Computed values

Compound; Symmetry; Case; Method; Result
Ti₅Ga₂C₃; R3̄m; -; r2SCAN meta-GGA; "density 5.32 g/cm³; energy above competing phases 0 meV/atom; cohesive energy 6.09 eV/atom; states at Fermi level 0.29 per eV per atom"
LiAg₄F₅; I4; -; r2SCAN+rVV10; volume 12.4 Å³ per atom
Sr₈Y₄CuW₃O₂₄; P1̄; -; HSE06 hybrid DFT; "largest atomic moment 0.75 μB; magnetisation 0.00 T; lead of parallel spins over the best other order -4 meV per magnetic atom"
MgZn₃O₄; Cm; -; r2SCAN meta-GGA; magnetic moment 0.00 μB per atom
cotunnite-type SrH2; Pnma; (102) surface; r2SCAN meta-GGA; ionization energy 5.10 eV
Cd4ZnSe5; R3m; -; HSE06+D3; theoretical band gap 1.63 eV
FeCo₂B; Pnma; -; r2SCAN meta-GGA; magnetic moment 1.39 μB per atom
Sn₄S₅; C2/m; (401̄) face; r2SCAN meta-GGA; surface energy 0.09 J/m²
RbCaAs; P4/nmm; -; HSE06 hybrid DFT; theoretical band gap 2.11 eV
ZnNi2O4; I41/a; -; r2SCAN meta-GGA; magnetic moment 0.29 μB per atom
Hf₃Se₄; P6₃/m; -; the RPA on formation and cohesion (on r2SCAN's orbitals); "formation energy by the RPA -1.32 eV per atom; cohesive energy by the RPA 5.39 eV per atom"
CaB₂C₆; Fmm2; -; G₀W₀@r2SCAN; theoretical excess of the least direct gap over the band gap by G0W0, before the exciton 0.00 eV